DFT results

## m-hafnium dioxide, yttrium-vacancy pair (Y_Hf–V_O), charge 0, spin 1/2, on the O site with 3 Hf at a mean 2.08 Å, about C1 symmetry, nucleus: O with 3 Hf at 2.04 to 2.18 Å, 3.73 Å from the atom with the most spin
r2SCAN on HSE06 geometries results
¹⁷O CQ: 1.06 MHz
atomic spin population (Voronoi partitioning): 0.037 electrons

## monoclinic hafnium zirconate [No. 7], lanthanum-on-hafnium substitution (La_Hf), polar orthorhombic phase, Hf and Zr in alternate (001) planes, charge +2, spin 3/2, about C1 symmetry, nucleus: O with 2 Zr at 2.09 to 2.34 Å, 1 Hf at 2.20 Å and 1 O at 2.25 Å, 2.78 Å from the atom with the most spin
r2SCAN on HSE06 geometries results
remark: a lower, rearranged state exists; the defect's images may have set the spin's place
¹⁷O CQ: -7.81 MHz
atomic spin population (Voronoi partitioning): 0.489 electrons

## α-quartz SiO2 [P3221], F on O's site next to a vacancy of O, charge 0, spin 1/2, about C1 symmetry, nucleus: O with 2 Si at 1.61 to 1.62 Å, 3.19 Å from the atom with the most spin
r2SCAN on HSE06 geometries results
¹⁷O CQ: -5.24 MHz
atomic spin population (Voronoi partitioning): 0.033 electrons

## wurtzite zinc monoxide [No. 186], vanadium-on-zinc substitution, charge +2, spin 1/2, about Cs symmetry, nucleus: O with 1 V at 1.81 Å and 3 Zn at 2.09 to 2.13 Å, 1.81 Å from the atom with the most spin, mean of 2 alike
r2SCAN on HSE06 geometries results
¹⁷O CQ: 1.19 MHz
atomic spin population (Voronoi partitioning): 0.010 electrons

## monoclinic gallia, phosphorus-on-oxygen substitution (P_O), charge 0, spin 1/2, on the O site with 3 Ga at a mean 1.91 Å, about Cs symmetry, nucleus: O with 4 Ga at 1.85 to 2.18 Å, 2.89 Å from the atom with the most spin
r2SCAN on HSE06 geometries results
remark: this charge is never the stable one
¹⁷O CQ: -2.27 MHz
atomic spin population (Voronoi partitioning): 0.023 electrons

## bixbyite indium sesquioxide [No. 206], nitrogen-on-oxygen substitution (N_O), charge +3, spin 1, about C1 symmetry, nucleus: O with 4 In at 2.06 to 2.30 Å, 3.22 Å from the atom with the most spin
r2SCAN on HSE06 geometries results
¹⁷O CQ: -1.57 MHz
atomic spin population (Voronoi partitioning): 0.025 electrons

## α-aluminium oxide [No. 167], zinc-on-aluminum substitution (Zn_Al), charge +1, spin 1, about C3 symmetry, nucleus: O with 3 Al at 1.85 to 1.96 Å and 1 Zn at 1.93 Å, 2.71 Å from the atom with the most spin, mean of 3 alike
r2SCAN on HSE06 geometries results
¹⁷O CQ: -4.21 MHz
atomic spin population (Voronoi partitioning): 0.159 electrons

## diamond cubic elemental silicon [No. 227], aluminum-oxygen pair (Al_Si–Oᵢ), charge 0, spin 1/2, about Cs symmetry, nucleus: O with 1 Si at 1.61 Å and 1 Al at 1.69 Å, part of the defect, 2.86 Å from the atom with the most spin
r2SCAN on HSE06 geometries results
remark: this charge is never the stable one; probably depends on the cell's size; sensitive to the k-mesh
¹⁷O CQ: -3.16 MHz
atomic spin population (Voronoi partitioning): 0.022 electrons

## MgO [Fm-3m], P on O's site, charge 0, spin 1/2, about D3d symmetry, nucleus: O with 6 Mg at 2.09 to 2.10 Å, 5.95 Å from the atom with the most spin, mean of 6 alike
r2SCAN on HSE06 geometries results
¹⁷O CQ: 0.12 MHz
atomic spin population (Voronoi partitioning): 0.002 electrons

## monoclinic ZrO2 [P21/c], Al on Zr's site, charge 0, spin 1/2, about C1 symmetry, nucleus: O with 3 Zr at 2.05 to 2.20 Å, 2.77 Å from the atom with the most spin
HSE06 results
remark: a lower, rearranged state exists; the sign means little, as η is near 1
¹⁷O CQ: 1.06 MHz
electric field gradient asymmetry parameter: 0.92

## sinoite (disilicon dinitride oxide), boron-on-silicon substitution (B_Si), charge 0, spin 1/2, about C1 symmetry, nucleus: O with 2 Si at 1.61 to 1.64 Å, 2.73 Å from the atom with the most spin
r2SCAN on HSE06 geometries results
¹⁷O CQ: -5.13 MHz
atomic spin population (Voronoi partitioning): 0.020 electrons

## monoclinic indium gallium zinc oxide [No. 10], fluorine-fluorine pair (F_O–Fᵢ), Ga and Zn ordered in rows, charge +2, spin 1, on the O site with 2 Ga and 2 Zn at a mean 1.99 Å, about C1 symmetry, nucleus: O with 1 Ga at 1.94 Å and 2 Zn at 2.05 Å, with the most spin
r2SCAN on HSE06 geometries results
remark: the defect's images may have set the spin's place
¹⁷O CQ: -8.79 MHz
atomic spin population (Voronoi partitioning): 0.619 electrons

## hafnon (hafnium(IV) silicate), oxygen–silicon divacancy (V_O–V_Si), charge -3, spin 1/2, about Cs symmetry, nucleus: O with 1 Si at 1.62 Å and 2 Hf at 2.14 to 2.24 Å, 2.14 Å from the atom with the most spin
DD-PBE0 on HSE06 geometries results
remark: the sign means little, as η is near 1
¹⁷O CQ: -2.88 MHz

## diamond-cubic germanium, vacancy-oxygen pair (V_Ge–Oᵢ), at the measured lattice, charge -1, spin 1/2, about Cs symmetry, nucleus: O with 2 Ge at 1.84 Å, part of the defect, 2.89 Å from the atom with the most spin
HSE06 results
remark: probably depends on the cell's size; sensitive to the k-mesh
¹⁷O CQ: -9.23 MHz
electric field gradient asymmetry parameter: 0.22
atomic spin population (Voronoi partitioning): 0.032 electrons
site-projected net spin of s character (PAW sphere): 0.001 electrons
PAW-sphere p spin population of the atom: 0.018 electrons

## rutile germanium oxide [No. 136], nitrogen-on-oxygen substitution (N_O), charge 0, spin 1/2, about C2v symmetry, nucleus: O with 3 Ge at 1.88 to 1.92 Å, 2.69 Å from the atom with the most spin, mean of 4 alike
r2SCAN on HSE06 geometries results
¹⁷O CQ: 7.64 MHz
atomic spin population (Voronoi partitioning): 0.020 electrons

## anatase (titanium(IV) oxide), nitrogen-on-oxygen substitution (N_O), charge 0, spin 1/2, about C2v symmetry, nucleus: O with 3 Ti at 1.92 to 2.00 Å, 2.52 Å from the atom with the most spin, mean of 2 alike
r2SCAN on HSE06 geometries results
remark: this charge is never the stable one
¹⁷O CQ: -0.97 MHz
atomic spin population (Voronoi partitioning): 0.016 electrons